{"compound": "zinc-blende gallium(III) arsenide", "space_group": "F-43m, No. 216", "system": "Se_As–Zn_Ga center, charge 0, atom: As with 1 Zn at 2.42 Å and 3 Ga at 2.43 to 2.44 Å, 2.4 Å from the defect", "method": "PBEsol ΔSCF on r2SCAN geometries", "remark": "such values missed their lab check; one k-point can split like atoms by about 0.3 eV", "core-level As 3d binding-energy shift (relative to the perfect crystal) [eV]": -0.23}